First-principles data

DD-PBE0 on HSE06 geometries run on rutile TiO2 [P42/mnm], Mg on Ti's site next to a vacancy of O, charge -1, spin 1/2, about C1 symmetry, nucleus: Ti with 6 O at 1.91 to 2.03 Å, 3.53 Å from the atom with the most spin, mean of 2 alike (remark: hardly checked against measurements for such a metal; much of the isotropic part may be the PAW potential's error; the orbital term is left out, and may be large) finished: A_iso(⁴⁷Ti) = -1.81 MHz
HSE06 hybrid DFT run on monoclinic ZrO2 [P21/c], Ge on Zr's site next to Ti on Zr's site, charge +1, spin 1/2, about C1 symmetry, nucleus: Ti with 7 O at 1.84 to 2.44 Å, part of the defect, 2.02 Å from the atom with the most spin (remark: transition-metal guests' couplings missed their lab check; a lower, rearranged state exists) finished: A_iso(⁴⁷Ti) = 4.26 MHz, axial component of the ⁴⁷Ti hyperfine tensor, (A∥ − a_iso)/2 = -0.32 MHz
HSE06 hybrid DFT run on antiferrodistortive SrTiO₃, Pd_Ti, charge -2, spin 1, about Ci symmetry, nucleus: Ti with 6 O at 1.80 to 2.02 Å, 3.9 Å from the atom with the most spin, mean of 4 alike (remark: hardly checked against measurements for such a metal; much of the isotropic part may be the PAW potential's error; some of the distortion may be the host's own; the orbital term is left out, and may be large) finished: A_iso(⁴⁷Ti) = -3.64 MHz
r²SCAN on HSE06 geometries run on β-Ga2O3 [C2/m], Ge on Ga's site next to Ti on Ga's site, charge +1, spin 1/2, on the Ga site with 4 O at a mean 1.84 Å and the Ga site with 6 O at a mean 2.00 Å, about C1 symmetry, nucleus: Ti with 6 O at 1.96 to 2.13 Å, part of the defect and with the most spin (remark: transition-metal guests' couplings missed their lab check; much of the isotropic part may be the PAW potential's error; the orbital term is left out, and may be large; in a test radical the isotropic part was over 25% off the all-electron value) finished: A_iso(⁴⁷Ti) = 24.9 MHz
DD-PBE0 on HSE06 geometries run on Hf1 O4 Si1 [I4₁/amd, No. 141], Ti_Hf-Hᵢ, charge 0, spin 1/2, about C1 symmetry, nucleus: Ti with 8 O at 2.03 to 2.33 Å, part of the defect and with the most spin (remark: transition-metal guests' couplings missed their lab check; much of the isotropic part may be the PAW potential's error; the orbital term is left out, and may be large) finished: A_iso(⁴⁷Ti) = 47.0 MHz
HSE06 hybrid DFT run on monoclinic HfO2 [P21/c], Ti on Hf's site next to interstitial O, charge -1, spin 1/2, about C1 symmetry, nucleus: Ti with 7 O at 1.86 to 2.52 Å, part of the defect, 3.61 Å from the atom with the most spin (remark: transition-metal guests' couplings missed their lab check; this charge is never the stable one) finished: A_iso(⁴⁷Ti) = -0.12 MHz, axial component of the ⁴⁷Ti hyperfine tensor, (A∥ − a_iso)/2 = -0.07 MHz
r²SCAN on HSE06 geometries run on rock-salt MgO, Ga_Mg-Ti_Mg, charge -1, spin 1, about C2v symmetry, nucleus: Ti with 6 O at 2.16 to 2.28 Å, part of the defect and with the most spin (remark: transition-metal guests' couplings missed their lab check; much of the isotropic part may be the PAW potential's error; the orbital term is left out, and may be large; in a test radical the isotropic part was over 25% off the all-electron value) finished: A_iso(⁴⁷Ti) = 17.3 MHz